First-principles data

hybrid DFT (HSE06) gives a defect pair of N substituting for O and a Ga vacancy (N_O–V_Ga) in monoclinic gallium sesquioxide (charge +3, spin 1/2, on the Ga site with 4 O at a mean 1.84 Å and the O site with 3 Ga at a mean 1.91 Å, about Cs symmetry, nucleus: O with 1 N at 1.32 Å, 1.32 Å from the atom with the most spin) a Fermi contact hyperfine coupling a_iso of ¹⁷O of -33.6 MHz, an electron–nuclear dipolar coupling constant T for ¹⁷O (A∥ = A_iso + 2T) of -28.7 MHz, a ¹⁷O quadrupole coupling constant of -14.6 MHz, an EFG asymmetry parameter η of 0.21, a net spin within the atom's Voronoi cell of 0.144 electrons and a net s-electron spin within the atom's projector augmented-wave sphere of 0.004 electrons. r²SCAN on HSE06 geometries gives Ti on Hf's site next to a vacancy of O in monoclinic HfO2 (space group P21/c) (charge +1, spin 1/2, on the O site with 3 Hf at a mean 2.08 Å, about C1 symmetry, nucleus: O with 1 Ti at 2.12 Å and 3 Hf at 2.13 to 2.21 Å, 2.12 Å from the atom with the most spin) (remark: in a test radical the isotropic part was over 25% off the all-electron value) a Fermi contact hyperfine coupling a_iso of ¹⁷O of -6.72 MHz and an electron–nuclear dipolar coupling constant T for ¹⁷O (A∥ = A_iso + 2T) of -2.67 MHz. r²SCAN on HSE06 geometries predicts that an oxygen–silicon divacancy (V_O–V_Si) in disilicon dinitride oxide (Si2N2O) (space group Cmc21, No. 36) (charge -3, spin 1/2, about C1 symmetry, nucleus: O with 2 Si at 1.63 Å, 3.75 Å from the atom with the most spin) (remark: in a test radical the isotropic part was over 25% off the all-electron value) has a Fermi contact hyperfine coupling a_iso of ¹⁷O of -5.12 MHz and an electron–nuclear dipolar coupling constant T for ¹⁷O (A∥ = A_iso + 2T) of -0.37 MHz. PBEsol on HSE06 geometries predicts that a defect pair of Ga substituting for Si and P substituting for Si (Ga_Si–P_Si) in alpha-quartz silicon(IV) oxide (space group P3221, No. 154) (charge -1, spin 1/2, about C1 symmetry, nucleus: O with 2 Si at 1.62 Å, 4.13 Å from the atom with the most spin) (remark: this charge is never the stable one) has a Fermi contact hyperfine coupling a_iso of ¹⁷O of -7.52 MHz, an electron–nuclear dipolar coupling constant T for ¹⁷O (A∥ = A_iso + 2T) of -2.00 MHz, a ¹⁷O quadrupole coupling constant of -4.69 MHz and a net spin within the atom's Voronoi cell of 0.013 electrons. PBEsol on HSE06 geometries predicts that the C interstitial (C_i) in corundum (aluminum(III) oxide) (charge +3, spin 1/2, about C1 symmetry, nucleus: O with 1 C at 1.37 Å and 3 Al at 1.95 to 2.24 Å, 1.37 Å from the atom with the most spin) (remark: a lower, rearranged state exists) has a Fermi contact hyperfine coupling a_iso of ¹⁷O of -22.2 MHz, an electron–nuclear dipolar coupling constant T for ¹⁷O (A∥ = A_iso + 2T) of -14.0 MHz, a ¹⁷O quadrupole coupling constant of -7.34 MHz and a net spin within the atom's Voronoi cell of 0.077 electrons. DD-PBE0 on HSE06 geometries predicts that a defect pair of an O vacancy and the H interstitial (V_O–H_i) in hafnon (hafnium(IV) silicate) (charge -2, spin 1/2, about C1 symmetry, nucleus: O with 1 Si at 1.62 Å and 2 Hf at 2.17 to 2.19 Å, 3.7 Å from the atom with the most spin) has a Fermi contact hyperfine coupling a_iso of ¹⁷O of -11.5 MHz, an electron–nuclear dipolar coupling constant T for ¹⁷O (A∥ = A_iso + 2T) of -2.56 MHz, a ¹⁷O quadrupole coupling constant of -2.88 MHz and a net spin within the atom's Voronoi cell of 0.044 electrons. r²SCAN on HSE06 geometries predicts that a defect pair of W substituting for In and a Ga vacancy (W_In–V_Ga) in indium gallium zinc oxide (InGaZnO4) (space group P2/m, No. 10) (Ga and Zn ordered in rows, charge +2, spin 1, on the In site with 6 O at a mean 2.19 Å, about C1 symmetry, nucleus: O with 2 Ga at 1.89 to 2.17 Å and 2 Zn at 1.98 to 1.99 Å, 4.27 Å from the atom with the most spin) (remark: in a test radical the isotropic part was over 25% off the all-electron value) has a Fermi contact hyperfine coupling a_iso of ¹⁷O of -10.2 MHz and an electron–nuclear dipolar coupling constant T for ¹⁷O (A∥ = A_iso + 2T) of -6.70 MHz. DD-PBE0 on HSE06 geometries gives Au on Zn's site in wurtzite ZnO (space group P63mc) (charge +2, spin 1/2, about Cs symmetry, nucleus: O with 1 Au at 2.02 Å and 3 Zn at 2.02 to 2.05 Å, 2.79 Å from the atom with the most spin) a Fermi contact hyperfine coupling a_iso of ¹⁷O of -0.86 MHz, an electron–nuclear dipolar coupling constant T for ¹⁷O (A∥ = A_iso + 2T) of -3.83 MHz, a ¹⁷O quadrupole coupling constant of -6.52 MHz and a net spin within the atom's Voronoi cell of 0.012 electrons. r²SCAN on HSE06 geometries gives a magnesium divacancy (V_Mg–V_Mg) in rock-salt magnesium monoxide (charge -2, spin 1, about D2h symmetry, nucleus: O with 4 Mg at 2.04 to 2.11 Å, with the most spin, mean of 2 alike) (remark: in a test radical the isotropic part was over 25% off the all-electron value) a Fermi contact hyperfine coupling a_iso of ¹⁷O of -42.7 MHz and an electron–nuclear dipolar coupling constant T for ¹⁷O (A∥ = A_iso + 2T) of -54.9 MHz. DD-PBE0 on HSE06 geometries predicts that interstitial Zr in monoclinic ZrO2 (space group P21/c) (charge +3, spin 1/2, about C1 symmetry, nucleus: O with 4 Zr at 2.05 to 2.25 Å, 2.05 Å from the atom with the most spin) has a Fermi contact hyperfine coupling a_iso of ¹⁷O of -0.52 MHz, an electron–nuclear dipolar coupling constant T for ¹⁷O (A∥ = A_iso + 2T) of -3.78 MHz, a ¹⁷O quadrupole coupling constant of -1.55 MHz and a net spin within the atom's Voronoi cell of 0.029 electrons. r²SCAN on HSE06 geometries predicts that C substituting for O (C_O) in ordered Hf0.5Zr0.5O2 (space group Pc, No. 7) (polar orthorhombic phase, Hf and Zr in alternate (001) planes, charge -1, spin 1/2, on the O site with 2 Hf and 2 Zr at a mean 2.19 Å, about C1 symmetry, nucleus: O with 2 Hf at 2.08 to 2.11 Å and 1 Zr at 2.14 Å, 4.27 Å from the atom with the most spin) (remark: this charge is never the stable one; in a test radical the isotropic part was over 25% off the all-electron value) has a Fermi contact hyperfine coupling a_iso of ¹⁷O of -10.5 MHz and an electron–nuclear dipolar coupling constant T for ¹⁷O (A∥ = A_iso + 2T) of -3.06 MHz. hybrid DFT (HSE06) gives an oxygen–titanium divacancy (V_O–V_Ti) in tetragonal strontium titanium trioxide (space group I4/mcm, No. 140) (charge -1, spin 1/2, on the O site with 4 Sr and 2 Ti at a mean 2.49 Å, about C1 symmetry, nucleus: O with 1 Ti at 2.00 Å and 4 Sr at 2.49 to 3.06 Å, with the most spin) (remark: this charge is never the stable one; some of the distortion may be the host's own) a Fermi contact hyperfine coupling a_iso of ¹⁷O of -37.8 MHz, an electron–nuclear dipolar coupling constant T for ¹⁷O (A∥ = A_iso + 2T) of -114 MHz, a ¹⁷O quadrupole coupling constant of -13.3 MHz, an EFG asymmetry parameter η of 0.15, a net spin within the atom's Voronoi cell of 0.764 electrons and a net s-electron spin within the atom's projector augmented-wave sphere of 0.010 electrons.